Calculated properties

compound; system; functional; remark; result
Si(110) surface with all other surface sites capped by H; reaction GeH3Cl(g) → GeH3* + Cl* (dissociative adsorption) at two bonded surface atoms (bare Si and bare Si), periodic surface cell, 1.25 nm²; HSE06-D3(BJ)//r²SCAN+rVV10; not checked against measurements; "adsorption energy before reaction (negative if bound) -0.65 eV; reaction energy with the separated reactants as the zero of energy, to the product -2.92 eV"
β-Si3N4(0001) surface with 6.0 OH groups and 6.0 NH groups per nm²; etch step (*N)2(*NH)Si(OH) + H2O(g) → (*N)2Si(OH)2···*NH2 (H2O adding across the Si-N back bond (to *NH)), supercell cross-section 1.50 nm²; rev-vdW-DF2//r²SCAN+rVV10; "not checked against measurements; the surface is metastable, as it has a lower form"; "reactant adsorption energy (negative if bound) -0.58 eV; product energy minus the sum of the isolated reactant energies 0.91 eV"
bare amorphous HfO2 surface; etch step CF4(g) → CF3 (on 1 O) + F (on 1 Hf) (CF4 breaking its C-F bond), 1.19 nm^2 surface supercell; RPBE//r²SCAN+rVV10; "not checked against measurements; one patch of a glass that a learned potential made"; "adsorption energy before reaction (negative if bound) 0.27 eV; reaction energy with the separated reactants as the zero of energy -1.02 eV"
a-SiO2 surface with OH coverage of 4.1 nm⁻²; "etch step (*O)2SiF2 + CH3F(g) → (*O)SiF3 + *OCH3 (CH3F breaking the Si-O back bond; once the site has reacted with 1 HF), central Si with r(Si–F) = 1.57, 1.58 Å and r(Si–O) = 1.60, 1.61 Å before reaction, scissile bond 1.61 Å, A_cell = 1.45 nm²"; HSE06-D3(BJ)//r²SCAN+rVV10; "not checked against measurements; one patch of a glass that a learned potential made; one site of one small amorphous model; the surface is metastable, as it has a lower form"; "reactant adsorption energy (negative if bound) -0.36 eV; product energy minus the sum of the isolated reactant energies -0.40 eV; reaction energy ΔE at the best site identified (product minus isolated reactants) -0.59 eV"
hydroxylated β-Ga2O3(010) surface (5.8 terminal OH nm⁻², 5.8 bridging OH nm⁻²); "reaction O-H* + Si2Cl6 → O-Si(SiCl3)Cl2* + HCl (first ligand exchange; SiCl3 = trichlorosilyl), periodic surface cell, 1.37 nm²"; HSE06-D3(BJ)//r²SCAN+rVV10; not checked against measurements; "adsorption energy before reaction (negative if bound) -0.99 eV; reaction energy after desorption of the gaseous product, relative to the separated reactants -0.98 eV; energy change from separated reactants to products still adsorbed on the surface -1.29 eV; desorption energy E_des (gaseous product) 0.31 eV"
Si0.5Ge0.5(100)-(2×1):Cl (one Cl per dimer atom); etch step (*Ge)2(*GeCl)SiCl + HCl(g) → (*Ge)(*GeCl)SiCl2 + *GeH (HCl breaking the Si-Ge back bond), cleavage of the 2.38 Å bond of the Si initially coordinated by Cl at 2.04 Å and Ge at 2.38, 2.39 and 2.46 Å, cell area 1.22 nm²; r²SCAN+rVV10; "not checked against measurements; one random arrangement of the alloy"; "reactant adsorption energy (negative if bound) -0.17 eV; product energy minus the sum of the isolated reactant energies 0.26 eV; reaction energy ΔE at the best site identified (product minus isolated reactants) 0.06 eV"
Ge(100)-(2×1) with each dimer carrying OH on one atom and H on the other, OH always on the same side of the row; reaction O-H* + HfCl4 → O-HfCl3* + HCl (first ligand exchange), periodic surface cell, 1.28 nm²; HSE06-D3(BJ)//r²SCAN+rVV10; not checked against measurements; "adsorption energy before reaction (negative if bound) -1.77 eV; reaction energy after desorption of the gaseous product, relative to the separated reactants -0.82 eV; energy change from separated reactants to products still adsorbed on the surface -0.94 eV; desorption energy E_des (gaseous product) 0.12 eV"
otherwise H-covered 3C-SiC(001)-2×1; "reaction C2H2(g) → C2H2* (addition to dangling bonds; one C atom bonds to each site) at the two atoms of one dimer (bare Si and bare Si), periodic surface cell, 1.52 nm²"; r²SCAN+rVV10; "not checked against measurements; one of the step's bonds has already formed"; adsorption energy before reaction (negative if bound) -1.42 eV
hydroxylated hexagonal-phase La2O3 (0001) (OH coverage = 10.0 nm⁻²); reaction OH* + EtSH → SEt* + H2O (surface group's replacement), periodic surface cell, 1.20 nm²; rev-vdW-DF2//r²SCAN+rVV10; not checked against measurements; adsorption energy before reaction (negative if bound) -0.48 eV
bare Pd(111); etch step CF4(g) → CF3 (on 1 Pd) + F (on 3 Pd) (CF4 breaking its C-F bond), 1.05 nm² cell; r²SCAN+rVV10; "not checked against measurements; r2SCAN+rVV10's magnetism here may be an artefact"; "adsorption energy before reaction (negative if bound) -0.27 eV; reaction energy with the separated reactants as the zero of energy 0.02 eV"
monolayer h-BN; reaction MoCl5 → MoCl4* + Cl* (dissociative adsorption), slab area 1.35 nm² per cell; HSE06-D3(BJ)//r²SCAN+rVV10; not checked against measurements; reactant adsorption energy (negative if bound) -0.68 eV
(001)-oriented tetragonal SrTiO3 with a clean TiO2-terminated surface; etch step NF3(g) → F (on 1 Ti) + NF2 (on 1 Ti), where the NF2 is held only through its F, with no bond from its N to the surface (NF3 breaking its N-F bond), 1.21 nm^2 surface supercell; rev-vdW-DF2//r²SCAN+rVV10; not checked against measurements; adsorption energy before reaction (negative if bound) -0.34 eV
ZrF4(100) in the β phase; ligand transfer F* + AlCl2(CH3) → Cl* + AlFCl(CH3), which hands Cl to a top Zr atom (originally bonded to 6 F), 1.54 nm^2 surface supercell; r²SCAN+rVV10; not checked against measurements; "adsorption energy before reaction (negative if bound) -1.84 eV; ΔE_r from isolated reactants to desorbed products 0.01 eV; reaction energy with products still adsorbed, relative to the separated reactants -2.01 eV; desorption energy of the product molecule 2.03 eV"
fluorinated α-Al2O3(0001), with 15.3 F per nm²; ligand transfer F* + AlCl3 → Cl* + AlFCl2, which hands Cl to a top Al atom (originally bonded to 3 O and 3 F), 1.37 nm² cell; r²SCAN+rVV10; not checked against measurements; "adsorption energy before reaction (negative if bound) -0.41 eV; reaction energy ΔE = E(separated products) − E(separated reactants), lowest-energy surface structure found 0.92 eV"
Ru(0001), with a quarter layer of O in hcp hollows (2×2); reaction WF6 → WF5* + F* (dissociative adsorption), 1.01 nm² cell; r²SCAN+rVV10; not checked against measurements; "adsorption energy before reaction (negative if bound) -0.93 eV; reaction energy with the separated reactants as the zero of energy, to the product -1.02 eV; ΔE_rxn from the separated reactants to the product, at the most favourable site found -1.40 eV"
otherwise clean AlN(10-10); "reaction In(CH3)3(g) + NH2* → NH(In(CH3)2)* + CH4(g) (exchange with a surface group; the two bonds swap partners) at a surface Al atom, a neighbouring N bears H, 1.23 nm² cell"; r²SCAN+rVV10; "not checked against measurements; the reference surface relaxed to a lower form; the surface rearranged as it relaxed"; adsorption energy before reaction (negative if bound) -2.45 eV
bare monoclinic ZrO2(-111); etch step NF3(g) → 2 F (each on 1 Zr) + F (on 2 Zr) + N (on 1 O), which forms NO, where the NO is held as a cation (NF3 breaking its N-F bond), 1.33 nm² cell; r²SCAN+rVV10; not checked against measurements; "adsorption energy before reaction (negative if bound) -0.48 eV; reaction energy with the separated reactants as the zero of energy -5.43 eV"
GaAs(110), with one OH on each top Ga and one H on each top As; "etch step *Ga + *AsH2 + HCl(g) → *Ga-Cl + AsH3(g) (HCl turning AsH2 into AsH3; once the site has reacted with 1 HCl), 1.35 nm^2 surface supercell"; RPBE//r²SCAN+rVV10; "not checked against measurements; other bonds change too; the surface is metastable, as it has a lower form"; "adsorption energy before reaction (negative if bound) -0.44 eV; reaction energy from the separated reactants to the separated products, at the best site found -0.52 eV"
bare Rh(111); reaction H2 → H* + H* (dissociative adsorption), 0.99 nm² cell; RPBE//r²SCAN+rVV10; "not checked against measurements; its electronic state is in doubt; r2SCAN+rVV10's magnetism here may be an artefact"; "adsorption energy before reaction (negative if bound) -0.21 eV; reaction energy with the separated reactants as the zero of energy, to the product -0.69 eV"
a-AlF3; ligand transfer F* + AlCl(CH3)2 → CH3* + AlFCl(CH3), which hands CH3 to a top Al atom (originally bonded to 5 F), 1.39 nm^2 surface supercell; r²SCAN+rVV10; "not checked against measurements; one site of one small amorphous model"; "adsorption energy before reaction (negative if bound) -2.12 eV; ΔE_r from isolated reactants to desorbed products -0.06 eV; reaction energy with products still adsorbed, relative to the separated reactants -1.90 eV; desorption energy of the product molecule 1.84 eV"
bare Re(0001); etch step SF6(g) → 3 F (each on 1 Re) + SF3 (near the surface, with no covalent bond to it), where the SF3 is held as a cation (SF6 breaking its S-F bond), 1.05 nm² cell; r²SCAN+rVV10; not checked against measurements; "adsorption energy before reaction (negative if bound) -0.32 eV; reaction energy with the separated reactants as the zero of energy -2.81 eV"
OH-terminated amorphous InGaZnO4 (6.9 OH/nm²); "reaction O-AlEt2* + H2O → O-AlEt(OH)* + C2H6 (co-reactant's ligand exchange; following O-H* + AlEt3 → O-AlEt2* + C2H6; the grafted Al is bonded to one O and one OH of the surface), periodic surface cell, 1.16 nm²"; r²SCAN+rVV10; "not checked against measurements; one patch of a glass that a learned potential made; the reference surface relaxed to a lower form"; "adsorption energy before reaction (negative if bound) -0.82 eV; reaction energy after desorption of the gaseous product, relative to the separated reactants -0.90 eV; reaction energy at the most stable site found, from separated reactants to separated products -1.84 eV; energy change from separated reactants to products still adsorbed on the surface -1.11 eV; desorption energy E_des (gaseous product) 0.21 eV"